Calculated properties

We ran r2SCAN on 193Ir Mössbauer spectroscopy of BaIr₂In₃ [No. 63] and found that its chemical isomer shift of Ir relative to iridium metal is -0.86 mm/s. We ran r2SCAN+U on MnSeO₃ [No. 14] and found that its stiffness matrix element C11 is 85.5 GPa, its stiffness matrix element C12 is 20.2 GPa, its stiffness matrix element C13 is 36.5 GPa, its stiffness matrix element C22 is 33.3 GPa, its stiffness matrix element C23 is 29.5 GPa and its stiffness matrix element C33 is 103 GPa.